{"formula": "adsorbate-free Cu(100)", "case": "C atom (in C6H5CoO; bonded to O and Co, and to 2 Cu of the surface) of the adsorbed product of the step CoCp(CO)2 → Co(C5H5)(CO)* + CO*, coverage = 0.99/nm2", "xc": "RPBE ΔSCF on r2SCAN+rVV10 geometries", "remark": "its lab check passed, but had no case like this; the product may have lower forms", "C 1s core-level binding energy (CLBE, Fermi-level reference, aligned to one measured peak) [eV]": 285.54}